{"compound": "ordered Cd2Mg0.5Zn0.5N2", "space_group": "P4/mmm", "system": "superlattice, 1/1 stacking", "method": "TPSS", "calculated band gap [eV]": 0.0}
{"compound": "AgYTe2", "space_group": "I-42d", "method": "LDA", "density [g/cm³]": 5.497, "mean distance to the nearest neighbour [Å]": 2.772, "lattice constant a [Å]": 6.401, "lattice constant c [Å]": 13.33, "mean distance from Y to its 4 nearest neighbours [Å]": 2.895, "experimental value": "AgYTe2 (trigonal, CuScS2 type, P3m1): density 6.6 g/cm³ (X-ray)"}
{"compound": "TiSe2", "space_group": "I-42d", "method": "SevenNet-l3i5 (machine-learned potential)", "formation energy [eV per atom]": -0.9}
{"compound": "ordered TaZrSi1.5Ge0.5", "space_group": "Pm", "method": "PBEsol", "density of states within about 0.4 eV of the Fermi level [states/eV per atom]": 0.462}